Calculated properties

Calculations on an adsorbed tungsten cluster of 6 atoms on graphene (unreacted on the surface) with rev-vdW-DF2 (remark: the same calculation in r2SCAN+rVV10 missed its lab check) yield an energy of the non-flat (heaped or upright) geometry referenced to the flat-lying geometry of -3.51 eV.
With HSE, we obtain for Y on Ti's site in rutile TiO2 (P42/mnm) (net spin 1 μB at charge 0 and 0 μB at charge -1) (remark: depends on the cell's size; such values missed their lab check) a ħω_eff, charge state q = 0, along the 0/-1 configuration coordinate of 31 meV, an E_rel (q = -1, from the q = 0 geometry) of 1.41 eV, an electron–phonon coupling strength (Huang–Rhys factor) in charge state -1, from the geometry of charge state 0 of 36, a ħω_eff, charge state q = -1, along the 0/-1 configuration coordinate of 34 meV and a photoluminescence linewidth at 0 K for recombination of a conduction-band electron with the defect in charge state 0 of 0.57 eV.
With HSE06 on r²SCAN geometries, we obtain for an O atom (bonded to 1 In, 1 Ga and 2 Zn; to 2 In, 1 Ga and 1 Zn without the defect; 2.45 Å from the defect) at interstitial H (charge -1; as H on metal; nearest metals In at 1.8 Å, Ga at 1.9 Å, In at 2.5 Å, Zn at 2.6 Å and In at 3.2 Å) in a-InGaZnO (In:Ga:Zn = 2:3:1) (remark: such values missed their lab check; a learned potential made the glass; usually not the lowest form at this charge; the sign means little, as η is near 1) a ¹⁷O C_Q of -1.30 MHz.
Calculations on gaseous Mo(EtCp)(CO)(NO) (name: carbonyl(ethylcyclopentadienyl)(nitrosyl)molybdenum) with binary-encounter-Bethe (BEB) theory on G0W0 levels//ωB97X-D3(BJ) (remark: not checked against measurements) yield a σ_max (total electron-impact ionization) of 30.4 Å² and an electron kinetic energy at the ionisation cross-section peak (E_peak) of 76 eV.
Calculations on a Ga atom (bonded to 4 O; 2.83 Å from the defect) at interstitial H (charge -1; as a hydroxyl; nearest metals Ga at 2.3 Å, Ga at 2.6 Å, In at 2.7 Å, Ga at 2.8 Å and Ga at 3.1 Å) in In-Ga-O in the amorphous phase (In:Ga at. ratio 1:5) with r²SCAN (remark: not checked against measurements; a learned potential made the glass; metals trap two of the electrons, and in HSE06 such forms are almost never as stable as charge +1; without the cell's charged background, about 0.2 eV higher per unit of positive charge; with the core hole its sign may differ) yield an initial-state Ga 1s core-level binding energy shift relative to the Ga average in the defect-free film of 0.02 eV and a defect-induced initial-state shift in the Ga 1s binding energy of the same atom of -0.26 eV.
With DD-PBE0 on HSE06 geometries, we obtain for S on P's site next to a vacancy of Ga in zinc-blende GaP (F-43m) (charge -1, spin 1/2, about Cs symmetry, nucleus: Ga with 4 P at 2.33 to 2.38 Å, 2.33 Å from the atom with the most spin, mean of 2 alike) (remark: the isotropic part lacks core polarization) a ⁶⁹Ga isotropic hyperfine coupling of -30.1 MHz and an axial hyperfine coupling constant b of ⁶⁹Ga (with A∥ = a + 2b) of 1.52 MHz.
With r²SCAN+rVV10, we obtain for the reaction Nb-O + CH3OH → Nb-OCH3 + H-O of one molecule with one Nb-O bond in amorphous-phase Nb2O5 (in the pre-reactive complex for attack at Nb in 5-fold O coordination, at a typical 1.83 Å bond to a leaving O that links 2 Nb at an angle of 136°) (remark: a learned potential made the glass; other bonds change too) a Nb–O distance for the scissile bond (attacked to departing atom) of 1.83 Å, a r(Nb_attacked–O_molecule) of 4.20 Å, a distance between the attacking molecule's oxygen and the transferring hydrogen of 0.99 Å and an O(leaving)–H(transferred) distance of 3.62 Å.
Calculations on outward migration of B at the δ-Ni2Si(100) surface with Ni termination (b < a < c, 1.9×10¹⁴ B atoms/cm², outward from the best site 2.15 to 4.3 Å down to the best site in the top 2.15 Å) with rev-vdW-DF2 (remark: not checked against measurements; a host atom moved far off its site; metastable, as a structure with a displaced host atom lies lower; a whole plane shifted sideways, so it may depend on the slab's size) yield a ZPE-uncorrected overall barrier of 0.55 eV, a zero-point vibrational energy (ZPVE) correction to the barrier height of 0 eV and an attempt frequency at 300 °C of 5.8e+12 s⁻¹.
Calculations on H_i defect near the interface of nitrided SiO2 on the (11-20) face of 4H-SiC (4H-SiC side of interface 1, 3.7 Å deep, C_1Si_1 in the +1 state, Si_3 in the -1 state) with r²SCAN (remark: one site in one model; a metastable level in HSE06; the same calculation in HSE06 missed its lab check) yield a thermodynamic charge-state transition energy (+1/0) measured from the valence band top of 4H-SiC of 1.98 eV and a thermodynamic charge-state transition energy (0/-1) measured from the valence band top of 4H-SiC of 0.92 eV.
With harmonic transition-state theory on rev-vdW-DF2, we obtain for the surface reaction CH3CH2I* → CH3CHI* + H* over Ru(0001) at a chd coverage of 1.9 per nm² (1.59 nm² cell, chd: 1,3-cyclohexadiene) (remark: this method missed its lab check on clean surfaces' barriers; any barrier to entering the layer is left out; only an estimate, as no saddle converged; further bonds break past the saddle) a log10 of the reactive sticking probability at 300 °C, assuming no blocking by the layer of -3.9.
Calculations on a Gd dopant on a Ga site in Ga3AlP4 (P-43m, cubic) (ordered alloy, at the chemical-potential limit that minimizes the defect formation energy, μ_Gd = -3.63 eV and μ_Ga = -0.99 eV referenced to the elements) with r²SCAN with HSE06 band edges (remark: not converged with the cell's size; the guest's 4f shell is frozen; not checked against measurements) yield a defect formation energy of the 0 charge state for E_F at the valence band edge of 2.56 eV and a defect formation enthalpy with the Fermi energy at midgap of 2.56 eV.
Calculations on a recoil event initiated on the sulfur sublattice of WS2 (tungsten disulfide) (2H, 3-fold W-coordinated PKA, 150 atoms, T = 0 K, r2SCAN+rVV10 lattice constants, PKA direction [0.8 -1 0.2 -0.14] at 60° to a bond, impact parameter 1.4 Å on the S atom 2.8 Å ahead, one run, E_PKA = 14.3 eV) with r²SCAN molecular dynamics yield a kinetic energy of the primary knock-on atom at 442.38 fs of 0.25 eV and a kinetic energy of the primary knock-on atom at 664.1 fs of 0.01 eV.